DFT results

PBEsol (partly with r2SCAN force constants) + T-matrix and Boltzmann transport gives an interstitial Zn atom in As1 Ga1 (charge +2, no free-carrier scattering) (remark: the same calculation in r2SCAN missed its lab check on dopants that give free carriers; the defect's scattering is probably a little low) a number density of defects degrading the 300 K lattice thermal conductivity by 10% of 8.8e+18 cm^-3 and a number density of defects degrading the 300 K lattice thermal conductivity by 50% of 1.7e+20 cm^-3.
transition-state theory with Eckart tunneling on r2SCAN-D4//ωB97X-D3(BJ) gives the gas-phase formation of PtHCl(CO)2 and SiCl(CH3)3 from PtCl2(CO)2 and SiH(CH3)3 via ligand exchange (remark: not checked against measurements; a far lower saddle may exist) a log₁₀[k_∞(100 °C)/(cm³ molec⁻¹ s⁻¹)] of -27.5, a log₁₀[k_∞(200 °C)/(cm³ molec⁻¹ s⁻¹)] of -24.8, a log₁₀[k_∞(300 °C)/(cm³ molec⁻¹ s⁻¹)] of -23.0 and a log₁₀[k_∞(400 °C)/(cm³ molec⁻¹ s⁻¹)] of -21.8.
HSE06 predicts that N on O's site in a stack of amorphous HfO2 and amorphous SiO2 between TiN(001) electrodes with 1.7 more O per nm² (10.5 Å from the electrode's outer plane at interface 1 (with the amorphous HfO2) and 1.7 Å from the boundary between the oxides, in the amorphous HfO2, at a site bonded to 3 Hf, 8.6×10¹³ per cm²) (remark: one site in one model) has a change in the electrode's Bader electron count caused by the defect of -0.52, a d_min of the N atom (bond to Hf) of 2.05 angstrom and a Bader charge of the N atom of -1.76 e.
r2SCAN predicts that a substitutional Si impurity at the Al site in α-Al2O3 (in its lowest form at each charge) (remark: not checked against measurements) has an ε(+1/-1) − E_v of 6.26 eV, a rate of change with pressure of E_T − E_V for the (+1/-1) level of 36 meV/GPa and a d(E_C − E_T)/dp, +1/-1 level of 13 meV/GPa.
CCSD(T)//ωB97X-D3(BJ) predicts that the gas-phase dissociative ionization e⁻ + Si2HCl5 → Si(SiCl3)Cl2⁺ + H + 2 e⁻ (parent molecule: pentachlorodisilane) (remark: not checked against measurements) has an E_th (thermochemical, 0 K) of 11.31 eV.
transition-state theory on r2SCAN+rVV10 predicts that one He atom in Si36O75H6 model of amorphous SiO2 with a 1:6 OH-to-Si ratio (at one cell's bottleneck, in a ring of 9 Si and 9 O atoms, centred 2.05 Å from the nearest atom of the undisturbed glass, closest contact He to O 2.33 Å) (remark: not checked against measurements; the glass is a bond-switching model; uncertain by an order of magnitude or more; a real film may be far more permeable) has a cell-specific log10 permeability (mol/(m s Pa), dilute gas, T = 25 °C) of -17.9, a cell-specific log10 permeability (mol/(m s Pa), dilute gas, T = 200 °C) of -16.0 and a cell-specific log10 permeability (mol/(m s Pa), dilute gas, T = 400 °C) of -15.1.
RPBE//rev-vdW-DF2 gives C2H5* → CH3CH* + H* on Rh(211) (remark: not checked against measurements) a reaction energy with each species adsorbed separately of -0.16 eV.
B2GP-PLYP-D3(BJ)//ωB97X-D3(BJ) predicts that the gas-phase ion-pair formation e⁻ + AgCp → Ag⁺ + Cp⁻ + e⁻ (remark: not checked against measurements) has an E_th (thermochemical, 0 K) of 7.33 eV.
r2SCAN+rVV10 predicts that polar orthorhombic (Pca21) ZrO2 with Ge on 6.25% of the cation sites and uncompensated vacancies on 3.12% of the O sites (stress-free, one quasi-random Zr30Ge2O62 cell) has an effective coordination number of Ge of 2.7, an average length of bonds to Ge of 1.944 angstrom, an effective coordination number of Zr of 6.5, an average length of bonds to Zr of 2.138 angstrom, an effective coordination number of O of 3.3 and an average length of bonds to O of 2.130 angstrom.
r2SCAN gives an interlayer of oxygen (7.3 atoms/nm²) sandwiched between two (001) surfaces of C49-type ZrSi2 (listed from the bottom up, close-packed rows parallel) (remark: an idealized interface; a lower structure may exist) a ⟨q_Bader⟩ of interlayer O of -1.53 e, a closest O-Si approach of 1.68 angstrom and a closest O-Zr approach of 2.02 angstrom.
transition-state theory on rev-vdW-DF2//r2SCAN+rVV10 predicts that the reaction GeH4(g) + Cl* → GeH3* + HCl(g) (exchange with a surface group; the two bonds swap partners) at a surface Si atom on Cl-covered Si(001)-2×1 (2.36 nm² cell) (remark: not checked against measurements) has a log rate (base 10, s⁻¹ per free site) with the gas at 1 Torr as the initial state, at 400 °C of -9.2, a log rate (base 10, s⁻¹ per free site) with the gas at 1 Torr as the initial state, at 600 °C of -6.3, a log rate (base 10, s⁻¹ per free site) with the gas at 1 Torr as the initial state, at 800 °C of -4.4 and a log rate (base 10, s⁻¹ per free site) with the gas at 1 Torr as the initial state, at 1000 °C of -3.2.
r2SCAN+rVV10 gives CF3C2H4SH adsorbed on clean Ru(0001) (1.01 nm² cell) an adsorption-induced change in cell dipole moment, positive with the positive end outward of 0.34 e Å, a work function change upon adsorption of -0.61 eV, a zero-point energy correction to the adsorption energy of 0.03 eV and an entropy change on adsorption (harmonic approximation, 250 °C, 1 bar) of -200 J/(mol K).
rev-vdW-DF2//r2SCAN+rVV10 predicts that the reaction MoO2(acac)2 → C10H13MoO6* + H* (by C-H scission; MoO2(acac)2 = bis(acetylacetonato)dioxomolybdenum) at a full inhibitor layer of aniline (bound by aniline → C6H6N* + ½ H2; 2.0 per nm²) on clean W(110) (1.48 nm² cell) (remark: not checked against measurements) has an E_TS relative to the separated reactants of -2.09 eV, a transition-state energy relative to the adsorbed state of 1.88 eV, an E_TS(inhibited) − E_TS(uninhibited), each at its best site of 3.33 eV and a reaction energy to the adsorbed products, relative to the separated reactants of -3.35 eV.
LAK on r2SCAN geometries predicts that a Zn atom (bonded to 5 O at 2.00 to 2.20 Å) in InGaZnO4 with an amorphous structure (defect-free, quenched sample 3) (remark: such values missed their lab check; a learned potential made the glass) has a QCC C_Q for Zn-67 of 10.8 MHz.
r2SCAN+rVV10 predicts that SiBr4 adsorbed on the clean anatase TiO2(101) surface (coverage 0.86 per nm², intact) (remark: at best metastable, as a reacted form is lower in r2SCAN+rVV10) has a q_ads (Bader, net) of 0.25 e and a ΔE_vac on adsorption of 0.54 eV.
CCSD(T)//ωB97X-D3(BJ) gives the gas-phase ion-pair formation e⁻ + GeMeI → GeI⁺ + CH3⁻ + e⁻ (remark: not checked against measurements) an E_th (thermochemical, 0 K) of 9.74 eV.
transition-state theory on ωB97M-V//r2SCAN+rVV10 predicts that HfCl4 adsorbed on a full inhibitor layer of (dimethylamino)trimethylsilane (bound by SiMe3(NMe2) + H* → SiC3H9* + C2H7N; 2.5 per nm²) on NH2/OH/NH-terminated amorphous Si2N2O (1.7, 3.4 and 3.4 groups/nm², respectively) (1.18 nm² cell, gas at 10 Pa) (remark: not checked against measurements; one patch of a glass that a learned potential made; the slab has a lower form; with estimated vibrations) has a log10 θ_eq of the intact molecule at 250 °C, neglecting reactions of -7.2.
RPBE predicts that N bound to a monovacancy in Fe (No. 229) (ferromagnetic, N next to 5 Fe, including the vacancy's formation, N taken from NH3 with release of H2) (remark: not checked against measurements) has an E_sol (no ZPE) of 2.43 eV and a heat of solution with zero-point correction of 2.02 eV.
PBEsol + Boltzmann transport with a constant relaxation time gives B2 Nb3 Ru5 (No. 127) (r2SCAN structure) (remark: the same calculation in r2SCAN missed its lab check on Hall coefficients for a constant mean free path; so anisotropic that a polycrystal's value can lie far from the mean) an ordinary Hall coefficient for B ∥ a and ω_cτ ≪ 1 at 295 K (R_H < 0 for electrons) of 0.613 ×10⁻¹⁰ m³/C, a low-field ordinary Hall coeff. (295 K, B ∥ c, n-type negative) of 44.5 ×10⁻¹⁰ m³/C and a direction-averaged initial slope dρ_H/dB of the ordinary Hall resistivity at 295 K (negative if electron-like) of 15.2 ×10⁻¹⁰ m³/C.
r2SCAN predicts that a substitutional fluorine impurity (F_O) in an amorphous oxide of In and Ga in the atomic ratio 3:1 (charge +1, as a fluoride ion, with F bonded to Ga at 1.86 Å, In at 2.32 Å) (remark: a learned potential made the glass) has a maximum harmonic wavenumber ν̃_max of the defect atoms, host held fixed of 459 cm^-1 and a Bader charge q_Bader of that F of -0.80 e.
B2GP-PLYP-D3(BJ)//ωB97X-D3(BJ) predicts that the electron-induced dipolar dissociation of gaseous InH2Br into H⁻ and InHBr⁺ (remark: not checked against measurements) has an E_th (thermochemical, 0 K) of 9.53 eV.
ωB97M-V//ωB97X-D3(BJ) gives gaseous PtI3 (name: platinum triiodide) (remark: a ground state's spin is unsure) a cation relaxation energy (E_rearranged − E_neutral geometry) of -0.28 eV.
r2SCAN+rVV10 predicts that the band of the antisymmetric Hf-O stretch of O bonded to two Hf (mixed with the skeletal bend at Hf bonded to seven O; one mode per cell) at the reacting site before the step (O)2HfCl2* + H2O → (O)2HfCl(OH)* + HCl (earlier: HfCl4 binds at O-H and loses Cl as HCl, then the grafted group loses Cl as HCl to another O-H) on hydroxylated monoclinic HfO2(-111) with terminal and bridging OH densities of 2.3 and 2.3 nm⁻² respectively (1.3 nm² cell) (remark: not checked against measurements) has an IR band intensity per simulation cell (electric field along the surface normal) of 130 km/mol.
harmonic transition-state theory on optB88-vdW//rev-vdW-DF2 gives the formation of Ta(NH2)(HF)F* from Ta(NH3)F2* on the N-terminated (10-11) facet of ε-phase TaN (remark: the same calculation in rev-vdW-DF2 missed its lab check on barriers; only an estimate, as no saddle converged; further bonds break past the saddle) a log10 k_fwd (s⁻¹) at 200 °C of -9.8, a log10 k_fwd (s⁻¹) at 300 °C of -5.8, a log10 k_fwd (s⁻¹) at 400 °C of -3.0 and a log10(k_rev/s⁻¹) at 300 °C of 3.9.
r2SCAN gives SiGe:B (F-43m, N_B = 2.2×10²⁰ cm⁻³, 0.926% of Si sites) (ordered alloy, periodic array of neutral dopants, at the undoped r2SCAN lattice, no spin-orbit coupling) (remark: not checked against measurements) a L-valley energy relative to the conduction band minimum in the undoped host of 0.421 eV and a change with doping in the height of the L valley above the conduction band edge of -0.008 eV.
r2SCAN ΔSCF on r2SCAN+rVV10 geometries predicts that a C atom (in C2F3O2; bonded to 3 F and C) of the adsorbed product of the step OH* + CF3COOH → O2CCF3* + H2O on amorphous SiO2 with 4.1 OH per nm² (coverage 0.69 per nm²) (remark: not checked against measurements; one small patch, and a learned potential made the glass; the surface is metastable, as it has a lower form; the product may have lower forms) has a chemical shift ΔE_b of the carbon 1s binding energy relative to carbon bonded to 3 fluorine atoms and to carbon in CF3COOH vapour of -0.64 eV, an initial-state C 1s CLS vs. C with 3 F and one C as nearest neighbors in CF3COOH vapor of 0.10 eV and a core-hole screening contribution to the C 1s binding energy shift with respect to C bound to 3 F and another C in gaseous CF3COOH of -0.74 eV.
r2SCAN gives shear displacement of 1/2[1-11] across the (110) slip plane in Mo1 Si2 (No. 139) (between atomic planes 2.20 Å apart, under 3% compressive strain along the plane's normal, counting the work against that constant stress) a slip vector magnitude of 4.518 angstrom.
binary-encounter-Bethe (BEB) theory on Hartree-Fock orbitals with an ωB97M-V threshold gives gaseous CH2=C=O (name: ketene) (remark: not checked against measurements) an electron-impact total ionization cross section (TICS) at 10 eV of 0.0319 Å², an electron-impact total ionization cross section (TICS) at 12 eV of 0.295 Å², an electron-impact total ionization cross section (TICS) at 15 eV of 0.657 Å², an electron-impact total ionization cross section (TICS) at 20 eV of 1.45 Å², an electron-impact total ionization cross section (TICS) at 30 eV of 3.09 Å² and an electron-impact total ionization cross section (TICS) at 50 eV of 4.66 Å².
ωB97M-V//ωB97X-D3(BJ) predicts that the gas-phase dissociation GaH2(NMe3) → GaH2 + NMe3 (remark: not checked against measurements) has an energy required to break the bond at T = 0 K of 0.89 eV.
scalar-relativistic PBE0 gives an isolated pair of neutral Ca and Fe atoms (lowest electronic state found, relative to the separate atoms) (remark: not checked against measurements) an interaction energy at a separation of 1.8 Å of 1.711 eV, an interaction energy at a separation of 2 Å of 1.046 eV and an interaction energy at a separation of 2.2 Å of 0.208 eV.
transition-state theory on PBEsol predicts that a single Ru adatom on diamond(111), with one H on each top C atom (remark: the same calculation in r2SCAN+rVV10 missed its lab check on barriers; it has partly or wholly broken a bond of the surface; assumes that the spin changes freely along the path; the prefactor is assumed, and may be tenfold off) has a hopping rate per path in the easiest direction at 25 °C of 8.9e+10 s⁻¹ and a hopping rate per path in the easiest direction at 100 °C of 2.6e+11 s⁻¹.
ωB97M-V//ωB97X-D3(BJ) predicts that the gas-phase ion-pair formation e⁻ + ReO(OMe) → ReO⁻ + OCH3⁺ (rearranged) + e⁻ (remark: not checked against measurements) has an E_th (thermochemical, 0 K) of 10.17 eV.